Relaxed structures from a DFT study of interstitial Cr in Ge4SeS3 (P-1)

They can include metastable forms and reference structures, such as a clean host or a free molecule. Learned potentials proposed many of the starting structures, and made any amorphous part.

A periodic cell (CrGe32S24Se8, charge +3, atomic moments summing to 2.6 μB), relaxed in r2SCAN+rVV10 with forces of up to 0.12 eV/Å left:
65
Lattice="2.3529 -11.3034 -0.0003 -11.5463 -0.0593 -0.0006 -3.515 2.8268 -10.6645" pbc="T T T"
Cr -7.753 2.723 -10.39
Ge -1.139 -7.373 -9.503
Ge -8.102 -1.782 -9.531
Ge -2.255 -1.787 -9.45
Ge -11.423 1.027 -9.352
Ge -4.557 -4.679 -9.336
Ge -10.346 -4.638 -9.348
Ge -5.519 0.879 -9.22
Ge -7.059 -7.287 -9.064
S -12.756 -5.055 -9.062
S -10.438 -2.199 -9.095
S -4.62 -2.245 -9.112
S -13.81 0.575 -9.08
S -3.542 -7.988 -8.993
S -9.3 -7.83 -9.006
S -7.001 -4.977 -8.993
S -7.993 0.739 -9.047
Se -0.677 -7.816 -6.973
S -9.882 -4.987 -6.958
S -4.041 -5.044 -6.973
Se -7.554 -2.065 -7.004
S -10.923 0.606 -6.998
Se -1.714 -2.184 -6.896
S -5.084 0.548 -6.91
Ge -5.018 -1.87 -6.751
Se -6.491 -7.73 -6.718
Ge -1.635 -4.737 -6.676
Ge -10.717 -1.805 -6.713
Ge -2.715 0.991 -6.715
Ge -9.764 -7.388 -6.597
Ge -7.53 -4.568 -6.587
Ge -8.606 1.035 -6.608
Ge -3.972 -7.398 -6.537
Ge -2.781 -1.363 -4.484
Ge -9.919 -9.572 -3.981
Ge -11.09 -3.895 -3.982
Ge -5.236 -3.9 -4.031
Ge -8.862 -1.103 -3.953
Ge -4.186 -9.493 -3.875
Ge -7.766 -6.724 -3.88
Ge -1.945 -6.732 -3.889
Se -11.978 -0.791 -3.784
Se -10.984 -6.428 -3.733
Se -5.221 -6.391 -3.683
S -2.832 -3.671 -3.738
S -8.707 -3.502 -3.691
Se -6.304 -0.724 -3.731
S -1.78 -9.191 -3.613
S -7.591 -9.133 -3.601
S -3.266 -0.849 -1.731
S 1.099 -9.146 -1.563
S -5.776 -3.517 -1.608
S 0.032 -3.525 -1.585
S -9.203 -0.693 -1.588
Ge -1.14 -9.709 -1.467
S -4.661 -9.164 -1.539
S -2.306 -6.382 -1.533
S -8.137 -6.308 -1.528
Ge -5.709 -1.214 -1.446
Ge -7.033 -9.585 -1.265
Ge -8.235 -3.88 -1.327
Ge -2.366 -3.916 -1.328
Ge -11.594 -1.169 -1.257
Ge -4.691 -6.757 -1.205
Ge 1.028 -6.672 -1.231

A periodic cell (CrGe32S24Se8, charge +2, atomic moments summing to 3.3 μB), relaxed in r2SCAN+rVV10 with forces of up to 0.36 eV/Å left:
65
Lattice="2.3529 -11.3034 -0.0003 -11.5463 -0.0593 -0.0006 -3.515 2.8268 -10.6645" pbc="T T T"
Ge -1.422 -7.432 -10.121
Ge -10.435 -4.182 -10.133
Ge -6.793 -7.414 -9.351
Ge -7.934 -1.78 -9.377
Ge -2.27 -1.725 -9.374
Ge -4.539 -4.608 -9.309
Ge -11.448 0.969 -9.319
Ge -5.639 0.965 -9.323
S -10.359 -2.078 -9.16
S -3.489 -7.914 -9.119
S -12.742 -4.983 -9.11
S -13.838 0.647 -9.07
S -6.927 -5.016 -9.042
S -4.639 -2.182 -9.037
S -8.017 0.61 -9.044
S -9.088 -7.961 -8.832
Cr -10.862 -6.44 -8.828
S -9.762 -5.139 -6.966
S -4.014 -5.005 -6.96
S -10.862 0.54 -6.97
S -5.11 0.657 -6.967
Se -6.25 -7.849 -6.886
Se -0.497 -7.712 -6.943
Se -7.527 -2.195 -6.888
Se -1.751 -2.069 -6.895
Ge -3.746 -7.397 -6.69
Ge -7.409 -4.737 -6.676
Ge -1.647 -4.59 -6.695
Ge -10.77 -1.86 -6.697
Ge -5.001 -1.759 -6.659
Ge -8.486 0.918 -6.671
Ge -2.723 1.054 -6.704
Ge -9.671 -7.378 -6.196
Ge -4.064 -9.561 -3.989
Ge -7.559 -6.87 -3.98
Ge -5.304 -3.872 -3.955
Ge -8.785 -1.194 -3.989
Ge -9.839 -9.611 -3.94
Ge -1.891 -6.77 -3.925
Ge -11.049 -3.92 -3.944
Ge -3.078 -1.098 -3.945
S -7.472 -9.247 -3.657
Se -5.111 -6.422 -3.671
Se -12.082 -0.793 -3.715
Se -6.296 -0.77 -3.708
S -1.704 -9.163 -3.63
Se -10.909 -6.447 -3.613
S -8.669 -3.595 -3.63
S -2.926 -3.5 -3.643
S -4.546 -9.232 -1.572
S -5.759 -3.545 -1.58
S -9.188 -0.75 -1.576
S -3.437 -0.682 -1.567
S 1.169 -9.153 -1.498
S -8.073 -6.331 -1.499
S -2.29 -6.318 -1.529
S -0.011 -3.517 -1.547
Ge -6.901 -9.666 -1.346
Ge -1.29 -9.594 -1.258
Ge -2.433 -3.873 -1.276
Ge -8.149 -3.815 -1.267
Ge -11.548 -1.188 -1.278
Ge -4.613 -6.838 -1.224
Ge -5.802 -1.131 -1.192
Ge 1.083 -6.714 -1.083

A periodic cell (CrGe32S24Se8, charge +2, atomic moments summing to 3.3 μB), relaxed in r2SCAN+rVV10 with forces of up to 0.14 eV/Å left:
65
Lattice="2.3529 -11.3034 -0.0003 -11.5463 -0.0593 -0.0006 -3.515 2.8268 -10.6645" pbc="T T T"
Ge -1.221 -7.33 -9.63
Ge -10.375 -4.57 -9.451
Ge -6.876 -7.418 -9.413
Ge -4.584 -4.584 -9.383
Ge -8.106 -1.735 -9.401
Ge -2.274 -1.696 -9.419
Ge -11.509 1.018 -9.337
Ge -5.761 1.115 -9.318
S -12.757 -4.984 -9.154
S -3.539 -7.761 -9.074
S -6.966 -4.99 -9.052
S -10.488 -2.19 -9.061
S -9.246 -7.867 -9.03
S -4.66 -2.146 -9.049
S -13.903 0.634 -9.029
S -8.143 0.674 -9.044
Se -0.555 -7.777 -6.982
S -9.75 -5.063 -6.956
S -4.068 -4.944 -7.006
S -10.962 0.597 -6.958
S -5.242 0.72 -6.971
Se -6.383 -7.789 -6.893
Se -7.594 -2.11 -6.918
Se -1.816 -2.101 -6.905
Ge -1.707 -4.596 -6.802
Ge -9.575 -7.504 -6.662
Ge -3.911 -7.33 -6.724
Ge -7.321 -4.625 -6.675
Ge -10.866 -1.784 -6.704
Ge -8.573 0.971 -6.664
Ge -2.85 0.992 -6.657
Ge -5.126 -1.661 -6.608
Ge -1.749 -7.068 -4.756
Ge -10.668 -4.081 -4.789
Ge -4.188 -9.498 -3.976
Ge -8.903 -1.093 -3.952
Ge -9.854 -9.615 -3.928
Ge -7.609 -6.814 -3.938
Ge -5.35 -3.848 -3.925
Ge -3.107 -1.053 -3.888
S -1.772 -9.22 -3.781
Se -10.867 -6.49 -3.752
S -8.64 -3.517 -3.76
Se -5.112 -6.356 -3.721
Se -12.133 -0.841 -3.721
Se -6.399 -0.704 -3.746
S -7.481 -9.224 -3.634
S -3.06 -3.394 -3.431
Cr -1.246 -4.862 -3.274
S -4.572 -9.158 -1.588
S -8.012 -6.361 -1.562
S -5.897 -3.476 -1.576
S -9.262 -0.757 -1.57
S 1.18 -9.182 -1.543
S -2.27 -6.231 -1.54
S -0.094 -3.549 -1.547
S -3.542 -0.565 -1.544
Ge -6.955 -9.632 -1.3
Ge -1.274 -9.448 -1.343
Ge -8.27 -3.924 -1.333
Ge -10.362 -6.821 -1.172
Ge -4.637 -6.714 -1.249
Ge -0.118 -1.141 -1.244
Ge -5.926 -1.048 -1.245
Ge -2.272 -4.008 -0.598

A periodic cell (CrGe32S24Se8, charge +1, atomic moments summing to 3.9 μB), relaxed in r2SCAN+rVV10 with forces of up to 0.18 eV/Å left:
65
Lattice="2.3529 -11.3034 -0.0003 -11.5463 -0.0593 -0.0006 -3.515 2.8268 -10.6645" pbc="T T T"
Ge -5.851 1.173 -9.765
Ge -1.098 -7.385 -9.463
Ge -13.716 -1.875 -9.47
Ge -8.02 -1.783 -9.456
Ge -6.898 -7.389 -9.436
Ge -4.51 -4.652 -9.397
Ge -10.299 -4.642 -9.395
Ge -11.413 1.016 -9.413
S -3.499 -7.767 -9.17
S -4.567 -2.237 -9.225
S -13.778 0.556 -9.222
S -8.156 0.654 -9.176
S -9.256 -7.864 -9.11
S -12.691 -5.038 -9.104
S -6.919 -4.982 -9.093
S -10.394 -2.22 -9.122
S -5.083 0.6 -7.304
Se -6.387 -7.776 -6.96
Se -0.61 -7.786 -6.969
S -9.773 -5.031 -7.041
S -3.993 -5.022 -7.033
Se -7.507 -2.097 -6.961
S -10.918 0.607 -7.046
Se -1.746 -2.122 -6.944
Ge -4.975 -1.788 -6.865
Ge -2.695 1.012 -6.854
Ge -3.872 -7.431 -6.771
Ge -10.763 -1.797 -6.759
Ge -8.553 1.007 -6.773
Ge -9.64 -7.436 -6.742
Ge -1.616 -4.655 -6.73
Ge -7.401 -4.633 -6.727
Cr -4.543 0.292 -5.002
Ge -9.981 -9.559 -3.962
Ge -7.743 -6.744 -4.001
Ge -1.944 -6.718 -4.012
Ge -11.066 -3.93 -4.036
Ge -5.317 -3.81 -3.991
Ge -8.905 -1.129 -4.007
Ge -4.355 -9.411 -3.847
Se -10.968 -6.458 -3.786
Se -5.216 -6.347 -3.784
Ge -2.907 -1.226 -3.82
S -7.612 -9.155 -3.683
S -8.697 -3.521 -3.711
S -2.901 -3.541 -3.657
Se -12.066 -0.794 -3.699
Se -6.432 -0.665 -3.593
S -1.908 -9.105 -3.544
S 1.129 -9.144 -1.593
S -8.104 -6.337 -1.626
S -2.335 -6.342 -1.627
S 0.045 -3.561 -1.643
S -5.778 -3.538 -1.613
S -9.25 -0.679 -1.621
S -4.749 -9.093 -1.516
S -3.436 -0.695 -1.482
Ge -7.131 -9.553 -1.303
Ge -10.48 -6.768 -1.276
Ge -4.748 -6.665 -1.271
Ge -2.327 -3.963 -1.274
Ge -8.185 -3.919 -1.34
Ge -11.55 -1.218 -1.19
Ge -1.216 -9.556 -1.141
Ge -5.827 -1.163 -1.072

A periodic cell (CrGe32S24Se8, charge +1, atomic moments summing to 3.9 μB), relaxed in r2SCAN+rVV10 with forces of up to 0.18 eV/Å left:
65
Lattice="2.3529 -11.3034 -0.0003 -11.5463 -0.0593 -0.0006 -3.515 2.8268 -10.6645" pbc="T T T"
Ge -2.283 -1.703 -9.552
Ge -8.081 -1.705 -9.529
Ge -5.769 1.119 -9.469
Ge -6.851 -7.377 -9.394
Ge -1.073 -7.396 -9.431
Ge -10.26 -4.615 -9.37
Ge -4.526 -4.581 -9.431
Ge -11.489 1.051 -9.339
S -4.636 -2.163 -9.164
S -9.227 -7.829 -9.057
S -3.458 -7.788 -9.078
S -12.649 -5.043 -9.059
S -6.885 -4.956 -9.05
S -10.419 -2.189 -9.084
S -13.891 0.616 -9.087
S -8.147 0.707 -9.052
S -5.202 0.678 -7.057
S -9.764 -5.006 -6.992
S -3.891 -5.045 -6.977
Se -1.688 -2.172 -6.981
Se -7.535 -2.087 -6.975
S -10.975 0.648 -6.983
Se -0.581 -7.755 -6.913
Se -6.357 -7.745 -6.905
Ge -5.06 -1.698 -6.83
Ge -3.826 -7.497 -6.691
Ge -9.599 -7.42 -6.685
Ge -1.467 -4.708 -6.68
Ge -7.391 -4.585 -6.702
Ge -10.709 -1.748 -6.707
Ge -2.855 1.034 -6.735
Ge -8.613 1.039 -6.645
Ge -5.083 -4.187 -4.832
Ge -2.726 -1.119 -4.772
Ge -9.896 -9.522 -3.957
Ge -4.096 -9.524 -3.95
Ge -10.97 -3.894 -3.975
Ge -8.818 -1.127 -3.961
Ge -1.867 -6.813 -3.94
Ge -7.684 -6.738 -3.943
S -2.675 -3.7 -3.853
Se -5.155 -6.443 -3.798
Se -12.04 -0.74 -3.772
S -1.722 -9.226 -3.658
S -7.532 -9.138 -3.663
Se -10.902 -6.428 -3.738
S -8.591 -3.516 -3.673
Se -6.367 -0.701 -3.551
Cr -4.418 -2.27 -3.147
S 1.183 -9.161 -1.586
S -4.621 -9.105 -1.585
S -2.251 -6.383 -1.574
S -8.031 -6.331 -1.57
S 0.092 -3.503 -1.598
S -9.281 -0.665 -1.59
S -3.503 -0.713 -1.473
Ge -2.315 -3.949 -1.432
S -5.73 -3.474 -1.447
Ge -1.233 -9.595 -1.303
Ge -7.011 -9.54 -1.312
Ge -10.405 -6.8 -1.258
Ge -4.653 -6.688 -1.257
Ge -8.123 -3.889 -1.31
Ge -11.632 -1.143 -1.242
Ge -5.803 -1.123 -0.817

A periodic cell (CrGe32S24Se8, charge +1, atomic moments summing to 2.8 μB), relaxed in r2SCAN+rVV10 with forces of up to 0.23 eV/Å left:
65
Lattice="2.3529 -11.3034 -0.0003 -11.5463 -0.0593 -0.0006 -3.515 2.8268 -10.6645" pbc="T T T"
Ge -5.853 1.199 -9.729
Ge -1.097 -7.383 -9.479
Ge -7.991 -1.777 -9.463
Ge -6.868 -7.393 -9.413
Ge -10.275 -4.647 -9.4
Ge -4.503 -4.628 -9.38
Ge -13.712 -1.875 -9.443
Ge -11.431 1.028 -9.361
S -3.498 -7.742 -9.161
S -4.553 -2.202 -9.165
S -8.159 0.661 -9.17
S -9.238 -7.858 -9.101
S -12.679 -5.041 -9.116
S -6.913 -4.98 -9.09
S -10.362 -2.221 -9.137
S -13.814 0.562 -9.089
S -5.215 0.665 -7.213
Se -0.596 -7.776 -6.957
S -9.773 -5.03 -7.034
S -3.988 -4.997 -7.022
Se -1.698 -2.154 -6.954
S -10.938 0.602 -7.026
Se -6.372 -7.789 -6.932
Se -7.522 -2.111 -6.95
Ge -3.855 -7.423 -6.761
Ge -10.718 -1.819 -6.771
Ge -4.995 -1.84 -6.811
Ge -2.753 1.044 -6.819
Ge -9.62 -7.432 -6.732
Ge -1.598 -4.679 -6.743
Ge -7.396 -4.646 -6.72
Ge -8.544 0.991 -6.743
Cr -4.511 0.164 -5.07
Ge -8.904 -1.145 -4.053
Ge -10.007 -9.519 -3.975
Ge -7.744 -6.742 -3.996
Ge -1.925 -6.733 -4.036
Ge -11.068 -3.918 -4.042
Ge -5.337 -3.799 -3.986
Ge -4.322 -9.417 -3.932
Se -10.959 -6.448 -3.79
Se -5.214 -6.336 -3.783
Se -12.116 -0.775 -3.751
S -7.618 -9.16 -3.699
S -8.69 -3.534 -3.731
S -2.921 -3.5 -3.678
Ge -2.963 -1.198 -3.722
S -1.844 -9.167 -3.643
Se -6.385 -0.665 -3.629
S -9.248 -0.696 -1.655
S -4.72 -9.109 -1.581
S 1.11 -9.141 -1.596
S -2.325 -6.353 -1.641
S -8.108 -6.342 -1.62
S -5.786 -3.538 -1.603
S 0.031 -3.536 -1.643
S -3.456 -0.69 -1.419
Ge -7.104 -9.57 -1.334
Ge -10.484 -6.766 -1.273
Ge -4.736 -6.692 -1.28
Ge -2.339 -3.97 -1.292
Ge -8.201 -3.922 -1.347
Ge -11.581 -1.187 -1.26
Ge -1.256 -9.528 -1.222
Ge -5.848 -1.171 -1.054

A periodic cell (CrGe32S24Se8, atomic moments summing to 3.3 μB), relaxed in r2SCAN+rVV10 with forces of up to 0.13 eV/Å left:
65
Lattice="2.3529 -11.3034 -0.0003 -11.5463 -0.0593 -0.0006 -3.515 2.8268 -10.6645" pbc="T T T"
Ge -9.258 1.63 -10.503
Ge -1.115 -7.341 -9.456
Ge -2.456 -1.534 -9.511
Ge -11.544 1.13 -9.494
Ge -10.391 -4.6 -9.42
Ge -4.528 -4.599 -9.408
Ge -8.118 -1.879 -9.432
Ge -7.059 -7.445 -9.291
Ge -5.441 0.986 -9.313
S -3.458 -7.883 -9.137
S -9.364 -7.776 -9.092
S -6.94 -5.059 -9.138
S -12.767 -4.971 -9.116
S -10.487 -2.185 -9.134
S -4.75 -2.204 -9.088
S -2.836 0.842 -9.121
S -8.048 0.536 -8.845
S -11.029 0.693 -7.118
S -9.837 -5.007 -7.044
S -4.037 -5.027 -7.046
Se -7.629 -2.202 -6.956
Se -1.866 -2.009 -7.013
Se -6.424 -7.824 -6.927
Se -0.704 -7.683 -6.929
S -5.34 0.667 -6.928
Ge -3.859 -7.439 -6.773
Ge -1.681 -4.54 -6.76
Ge -10.908 -1.702 -6.761
Ge -9.757 -7.392 -6.676
Ge -7.468 -4.715 -6.733
Ge -2.938 1.069 -6.743
Ge -5.146 -1.741 -6.619
Ge -8.724 0.967 -6.511
Ge -5.461 -4.017 -4.066
Ge -2.899 -0.858 -4.135
Ge -4.113 -9.631 -3.961
Ge -9.884 -9.476 -4.009
Ge -7.706 -6.769 -3.966
Ge -1.993 -6.635 -3.97
Ge -11.163 -3.797 -4.012
Ge -8.695 -1.098 -3.964
Se -11.898 -0.702 -3.898
Se -5.162 -6.531 -3.838
Se -11.02 -6.315 -3.798
Se -6.178 -0.831 -3.752
S -7.547 -9.138 -3.681
S -1.788 -9.027 -3.706
S -8.786 -3.502 -3.731
S -3.164 -3.271 -3.554
Cr -4.647 -1.979 -1.921
S -2.988 -0.393 -1.765
S -5.905 -3.927 -1.689
S -4.581 -9.245 -1.583
S 1.143 -8.999 -1.634
S -8.165 -6.328 -1.612
S -2.367 -6.256 -1.596
S -0.102 -3.385 -1.623
S -9.131 -0.689 -1.595
Ge -1.225 -9.449 -1.357
Ge -8.265 -3.914 -1.369
Ge -11.565 -1.005 -1.355
Ge -6.943 -9.594 -1.303
Ge -4.727 -6.797 -1.303
Ge -10.508 -6.697 -1.309
Ge -2.445 -3.84 -1.145

A periodic cell (CrGe32S24Se8, atomic moments summing to 3.3 μB), relaxed in r2SCAN+rVV10 with forces of up to 0.19 eV/Å left:
65
Lattice="2.3529 -11.3034 -0.0003 -11.5463 -0.0593 -0.0006 -3.515 2.8268 -10.6645" pbc="T T T"
Ge -4.602 -4.632 -9.557
Ge -2.278 -1.709 -9.588
Ge -6.859 -7.498 -9.473
Ge -1.078 -7.375 -9.409
Ge -10.271 -4.726 -9.38
Ge -8.021 -1.83 -9.437
Ge -11.466 0.953 -9.376
Ge -5.714 1.064 -9.373
S -6.986 -5.073 -9.215
S -4.669 -2.168 -9.219
S -9.222 -7.94 -9.121
S -3.461 -7.836 -9.093
S -10.359 -2.298 -9.068
S -13.875 0.627 -9.101
S -8.086 0.587 -9.085
S -12.671 -5.045 -8.963
S -4.348 -5.06 -7.205
S -9.65 -5.138 -7.068
Se -6.37 -7.877 -6.967
Se -7.472 -2.236 -6.952
Se -1.689 -2.047 -7.037
S -10.903 0.556 -7.021
S -5.165 0.624 -7.007
Se -0.573 -7.783 -6.939
Ge -5.043 -1.745 -6.859
Ge -7.226 -4.805 -6.799
Ge -9.572 -7.51 -6.748
Ge -3.881 -7.343 -6.739
Ge -10.723 -1.867 -6.705
Ge -8.555 0.93 -6.716
Ge -2.772 0.997 -6.71
Ge -1.104 -4.511 -6.575
Cr -3.382 -3.49 -5.837
Ge -9.933 -9.58 -3.978
Ge -4.163 -9.544 -4.009
Ge -7.694 -6.817 -3.994
Ge -1.954 -6.739 -3.982
Ge -11.131 -3.922 -3.976
Ge -5.431 -3.902 -3.955
Ge -8.901 -1.158 -3.968
Ge -3.153 -1.045 -3.884
Se -10.969 -6.436 -3.796
Se -5.174 -6.415 -3.779
Se -6.373 -0.775 -3.759
S -7.56 -9.219 -3.682
S -1.792 -9.15 -3.701
S -8.755 -3.564 -3.687
Se -12.167 -0.798 -3.72
S -3.04 -3.415 -3.481
S -4.633 -9.203 -1.635
S 1.118 -9.147 -1.608
S -8.075 -6.384 -1.614
S -2.298 -6.371 -1.573
S -5.866 -3.525 -1.558
S -9.278 -0.729 -1.598
S 0.007 -3.518 -1.532
S -3.554 -0.621 -1.52
Ge -7.025 -9.605 -1.321
Ge -1.291 -9.51 -1.324
Ge -10.454 -6.794 -1.305
Ge -4.695 -6.789 -1.263
Ge -8.229 -3.96 -1.316
Ge -11.647 -1.147 -1.223
Ge -5.93 -1.102 -1.24
Ge -2.305 -4.002 -1.032

A periodic cell (CrGe32S24Se8, charge -1, atomic moments summing to 2.7 μB), relaxed in r2SCAN+rVV10 with forces of up to 0.17 eV/Å left:
65
Lattice="2.3529 -11.3034 -0.0003 -11.5463 -0.0593 -0.0006 -3.515 2.8268 -10.6645" pbc="T T T"
Ge -4.535 -4.278 -10.382
Ge -7.115 -7.42 -10.34
Ge -1.176 -7.341 -9.455
Ge -13.753 -1.812 -9.423
Ge -11.414 0.939 -9.371
Ge -5.773 1.109 -9.425
Ge -7.915 -1.928 -9.33
S -9.174 -7.963 -9.19
Ge -10.24 -4.758 -9.246
S -4.582 -2.146 -9.218
S -12.763 -5.023 -9.095
S -10.324 -2.324 -9.062
S -13.809 0.585 -9.102
S -8.097 0.662 -9.117
S -3.538 -7.762 -9.001
Cr -5.464 -6.111 -8.852
S -7.302 -4.672 -8.905
S -5.124 0.597 -7.072
Se -0.553 -7.807 -6.975
Se -6.363 -7.69 -6.961
S -4.102 -5.074 -6.992
S -10.875 0.59 -7.004
S -9.956 -5.061 -6.857
Se -1.741 -2.145 -6.921
Ge -9.581 -7.452 -6.756
Se -7.558 -1.988 -6.795
Ge -5.004 -1.811 -6.791
Ge -8.504 1.07 -6.774
Ge -1.733 -4.695 -6.74
Ge -10.743 -1.821 -6.706
Ge -2.777 0.984 -6.747
Ge -7.549 -4.572 -6.598
Ge -3.915 -7.383 -6.449
Ge -9.829 -9.568 -3.973
Ge -7.553 -6.846 -3.971
Ge -5.21 -3.939 -4.021
Ge -3.047 -1.169 -3.961
Ge -4.155 -9.538 -3.866
Ge -1.818 -6.761 -3.914
Ge -10.971 -3.962 -3.931
Ge -8.797 -1.22 -3.876
Se -5.009 -6.484 -3.817
S -7.445 -9.28 -3.681
S -1.75 -9.18 -3.727
S -2.816 -3.556 -3.679
Se -12.109 -0.787 -3.718
Se -10.882 -6.473 -3.601
S -8.599 -3.622 -3.576
Se -6.317 -0.717 -3.581
S 1.213 -9.202 -1.587
S -7.614 -6.558 -1.584
S -2.379 -6.279 -1.55
S -5.537 -3.839 -1.635
S 0.056 -3.526 -1.577
S -3.439 -0.696 -1.563
S -4.691 -9.064 -1.494
S -9.218 -0.76 -1.54
Ge -1.15 -9.617 -1.44
Ge -7.078 -9.63 -1.288
Ge -5.041 -6.431 -1.252
Ge -7.886 -4.175 -1.254
Ge -2.342 -3.838 -1.3
Ge -11.581 -1.181 -1.211
Ge -10.357 -6.829 -1.058
Ge -5.811 -1.162 -1.077

A periodic cell (CrGe32S24Se8, atomic moments summing to 3.3 μB), relaxed in r2SCAN+rVV10 with forces of up to 0.18 eV/Å left:
65
Lattice="2.3529 -11.3034 -0.0003 -11.5463 -0.0593 -0.0006 -3.515 2.8268 -10.6645" pbc="T T T"
Ge -10.197 -4.31 -10.344
Ge -1.466 -7.277 -9.963
Ge -6.869 -7.416 -9.376
Ge -7.944 -1.782 -9.381
Ge -2.231 -1.798 -9.384
Ge -11.493 1.012 -9.368
Ge -4.581 -4.669 -9.267
Ge -5.663 1.006 -9.329
S -10.324 -2.175 -9.207
S -1.475 -4.93 -9.064
S -13.849 0.6 -9.074
S -8.036 0.613 -9.052
S -3.553 -7.908 -9.044
S -7 -5.01 -9.035
S -4.613 -2.229 -9.039
S -9.202 -7.869 -8.921
Cr -10.964 -6.151 -8.76
S -10.892 0.505 -7.031
S -5.113 0.635 -6.976
Se -6.369 -7.851 -6.883
Se -0.538 -7.727 -6.949
S -9.776 -5.106 -6.855
S -4.167 -5.007 -6.886
Se -7.508 -2.176 -6.873
Se -1.736 -2.127 -6.894
Ge -10.748 -1.923 -6.793
Ge -1.772 -4.678 -6.695
Ge -4.985 -1.772 -6.666
Ge -8.546 0.922 -6.687
Ge -2.732 1.051 -6.713
Ge -3.885 -7.403 -6.618
Ge -7.425 -4.721 -6.642
Ge -9.638 -7.442 -6.361
Ge -4.043 -9.527 -3.963
Ge -10.965 -3.916 -4.005
Ge -8.785 -1.162 -3.954
Ge -9.883 -9.571 -3.919
Ge -7.589 -6.783 -3.895
Ge -1.774 -6.768 -3.916
Ge -5.23 -3.917 -3.931
Ge -3.048 -1.175 -3.905
S -7.503 -9.197 -3.685
S -1.663 -9.208 -3.671
Se -10.779 -6.445 -3.737
Se -12.088 -0.767 -3.71
Se -6.302 -0.747 -3.7
Se -5.103 -6.428 -3.614
S -8.609 -3.554 -3.612
S -2.854 -3.575 -3.594
S -4.527 -9.214 -1.57
S -5.722 -3.551 -1.56
S 0.102 -3.488 -1.595
S -9.2 -0.696 -1.564
S 1.107 -9.085 -1.502
S -1.822 -6.435 -1.549
S -8.102 -6.338 -1.51
S -3.431 -0.705 -1.547
Ge -6.89 -9.595 -1.387
Ge -1.308 -9.582 -1.299
Ge 0.885 -6.614 -1.19
Ge -2.233 -4.065 -1.247
Ge -8.101 -3.878 -1.238
Ge -11.569 -1.154 -1.239
Ge -5.793 -1.142 -1.196
Ge -4.537 -6.773 -1.101

A periodic cell (CrGe32S24Se8, charge +1, atomic moments summing to 3.9 μB), relaxed in r2SCAN+rVV10 with forces of up to 0.11 eV/Å left:
65
Lattice="2.3529 -11.3034 -0.0003 -11.5463 -0.0593 -0.0006 -3.515 2.8268 -10.6645" pbc="T T T"
Ge -10.271 -4.264 -10.148
Ge -1.393 -7.397 -10.032
Ge -6.83 -7.436 -9.354
Ge -7.937 -1.771 -9.38
Ge -2.244 -1.728 -9.383
Ge -4.551 -4.624 -9.3
Ge -11.465 1.004 -9.338
Ge -5.646 1.002 -9.315
S -10.34 -2.132 -9.151
S -3.498 -7.888 -9.083
S -12.87 -4.928 -9.123
S -6.954 -5.031 -9.043
S -4.615 -2.191 -9.043
S -13.847 0.642 -9.049
S -8.022 0.618 -9.043
S -9.163 -7.908 -8.866
Cr -10.996 -6.292 -8.708
S -10.879 0.534 -6.99
S -5.12 0.643 -6.958
Se -6.298 -7.834 -6.878
Se -0.534 -7.743 -6.872
S -9.753 -5.124 -6.887
S -4.056 -4.999 -6.947
Se -7.516 -2.184 -6.886
Se -1.746 -2.084 -6.899
Ge -3.79 -7.391 -6.661
Ge -7.388 -4.728 -6.667
Ge -1.665 -4.621 -6.729
Ge -10.762 -1.872 -6.722
Ge -4.994 -1.771 -6.666
Ge -8.516 0.933 -6.675
Ge -2.739 1.034 -6.679
Ge -9.637 -7.433 -6.306
Ge -4.051 -9.56 -3.988
Ge -7.591 -6.833 -3.974
Ge -1.833 -6.788 -3.955
Ge -11.009 -3.946 -3.986
Ge -5.271 -3.885 -3.95
Ge -8.793 -1.184 -3.98
Ge -9.872 -9.591 -3.932
Ge -3.074 -1.116 -3.927
S -7.491 -9.226 -3.678
Se -5.118 -6.43 -3.699
Se -12.092 -0.786 -3.717
Se -6.303 -0.772 -3.708
S -1.686 -9.191 -3.636
Se -10.874 -6.46 -3.642
S -8.64 -3.579 -3.631
S -2.903 -3.516 -3.629
S -4.546 -9.22 -1.593
S -2.186 -6.362 -1.558
S -5.746 -3.549 -1.576
S 0.041 -3.527 -1.59
S -9.206 -0.738 -1.58
S -3.44 -0.695 -1.551
S 1.163 -9.129 -1.493
S -8.076 -6.342 -1.513
Ge -6.922 -9.642 -1.367
Ge -1.278 -9.596 -1.263
Ge -8.131 -3.856 -1.267
Ge -2.349 -3.934 -1.275
Ge -11.575 -1.184 -1.255
Ge -4.565 -6.812 -1.241
Ge -5.807 -1.138 -1.196
Ge 1.066 -6.677 -1.107
